Simulation summary

Calculations on the reaction MoO2Cl2(g) + H2O(g) → Mo(s) + 3/2 O2(g) + 2 HCl(g) with rev-vdW-DF2 (remark: this method missed its lab check, putting depositions too far uphill) yield a ΔEel for the reaction of 7.78 eV, a reaction Gibbs energy at 200 °C with all gaseous species at partial pressures of 1 bar of 6.69 eV, a reaction Gibbs energy at 300 °C with all gaseous species at partial pressures of 1 bar of 6.50 eV and a reaction Gibbs energy at 400 °C with all gaseous species at partial pressures of 1 bar of 6.32 eV.
Calculations on the reaction Rh(hfac)(CO)2(g) + 3 (CH3)2NNH2(g) → Rh(s) + 3 CH3NCH2(g) + 3 HCN(g) + 4 CO(g) + 1/2 H2(g) + 6 HF(g) (hfac: hexafluoroacetylacetonate) with RPBE//rev-vdW-DF2 (remark: this method missed its lab check, putting depositions too far uphill) yield a ΔEel for the reaction of 3.16 eV, a reaction Gibbs energy at 200 °C with all gaseous species at partial pressures of 1 bar of -7.27 eV, a reaction Gibbs energy at 300 °C with all gaseous species at partial pressures of 1 bar of -9.21 eV and a reaction Gibbs energy at 400 °C with all gaseous species at partial pressures of 1 bar of -11.14 eV.
With RPBE//rev-vdW-DF2, we obtain for the reaction 1/2 [RuF5]2(g) + 5/6 B2H6(g) → Ru(s) + 5/3 BF3(g) + 5/2 H2(g) (remark: this method missed its lab check, putting depositions too far uphill) a ΔEel for the reaction of -8.25 eV, a reaction Gibbs energy at 200 °C with all gaseous species at partial pressures of 1 bar of -10.20 eV, a reaction Gibbs energy at 300 °C with all gaseous species at partial pressures of 1 bar of -10.55 eV and a reaction Gibbs energy at 400 °C with all gaseous species at partial pressures of 1 bar of -10.90 eV.
With optB88-vdW//rev-vdW-DF2, we obtain for the reaction Ir(C2H4)2Cp(g) + 1/4 CH3OH(g) → Ir(s) + CpH(g) + 2 C2H4(g) + 1/4 CO(g) (remark: this method missed its lab check, putting depositions too far uphill) a ΔEel for the reaction of 0.22 eV, a reaction Gibbs energy at 200 °C with all gaseous species at partial pressures of 1 bar of -1.44 eV, a reaction Gibbs energy at 300 °C with all gaseous species at partial pressures of 1 bar of -1.76 eV and a reaction Gibbs energy at 400 °C with all gaseous species at partial pressures of 1 bar of -2.07 eV.
With rev-vdW-DF2, we obtain for the reaction NiCp(NO)(g) + 2/3 Si3H8(g) → NiSi2(s) + 2 C2H2(g) + CO(g) + 5/3 H2(g) + NH3(g) (remark: this method missed its lab check, putting depositions too far uphill) a ΔEel for the reaction of 1.03 eV, a reaction Gibbs energy at 200 °C with all gaseous species at partial pressures of 1 bar of -1.71 eV, a reaction Gibbs energy at 300 °C with all gaseous species at partial pressures of 1 bar of -2.25 eV and a reaction Gibbs energy at 400 °C with all gaseous species at partial pressures of 1 bar of -2.80 eV.
Calculations on the reaction Ti(C6H6)2(g) + 3/2 [AlCl3]2(g) + 9/2 H2(g) → Al3Ti(s) + 2 C6H6(g) + 9 HCl(g) with r²SCAN+rVV10//rev-vdW-DF2 (remark: this method missed its lab check, putting depositions too far uphill) yield a ΔEel for the reaction of 9.98 eV, a reaction Gibbs energy at 200 °C with all gaseous species at partial pressures of 1 bar of 7.21 eV, a reaction Gibbs energy at 300 °C with all gaseous species at partial pressures of 1 bar of 6.63 eV and a reaction Gibbs energy at 400 °C with all gaseous species at partial pressures of 1 bar of 6.06 eV.
With r²SCAN+rVV10//rev-vdW-DF2, we obtain for the reaction TaCl5(g) + 11 SiH2Cl2(g) → TaSi2(s) + 9 SiHCl3(g) + 13/2 H2(g) (remark: this method missed its lab check, putting depositions too far uphill) a ΔEel for the reaction of -2.18 eV, a reaction Gibbs energy at 200 °C with all gaseous species at partial pressures of 1 bar of -3.62 eV, a reaction Gibbs energy at 300 °C with all gaseous species at partial pressures of 1 bar of -3.87 eV and a reaction Gibbs energy at 400 °C with all gaseous species at partial pressures of 1 bar of -4.13 eV.
Calculations on the reaction 2 Rh(s) + SiH4(g) → Rh2Si(s) + 2 H2(g) with rev-vdW-DF2 (remark: not checked against measurements) yield a ΔEel for the reaction of -2.31 eV, a reaction Gibbs energy at 200 °C with all gaseous species at partial pressures of 1 bar of -2.84 eV, a reaction Gibbs energy at 300 °C with all gaseous species at partial pressures of 1 bar of -2.94 eV and a reaction Gibbs energy at 400 °C with all gaseous species at partial pressures of 1 bar of -3.04 eV.
Calculations on the net deposition reaction WF6 (g) + 3⁄2 SiH2I2 (g) -> W (s) + 3⁄2 SiF4 (g) + 3 HI (g) with RPBE//rev-vdW-DF2 (remark: this method missed its lab check, putting depositions too far uphill) yield a ΔEel for the reaction of -2.63 eV, a reaction Gibbs energy at 200 °C with all gaseous species at partial pressures of 1 bar of -3.85 eV, a reaction Gibbs energy at 300 °C with all gaseous species at partial pressures of 1 bar of -4.08 eV and a reaction Gibbs energy at 400 °C with all gaseous species at partial pressures of 1 bar of -4.31 eV.
Calculations on the reaction 3 [AlH(CH3)2]2(g) + 1/2 [ScCl3]2(g) → Al3Sc(s) + 3 Al(CH3)2Cl(g) + 6 CH4(g) with RPBE//rev-vdW-DF2 (remark: this method missed its lab check, putting depositions too far uphill) yield a ΔEel for the reaction of -2.64 eV, a reaction Gibbs energy at 200 °C with all gaseous species at partial pressures of 1 bar of -5.39 eV, a reaction Gibbs energy at 300 °C with all gaseous species at partial pressures of 1 bar of -6.01 eV and a reaction Gibbs energy at 400 °C with all gaseous species at partial pressures of 1 bar of -6.61 eV.